Simulation summary

Within DFT-PBE, Al2O6SrZr in R32 is found to have a CBM effective mass of 1.86 m_0.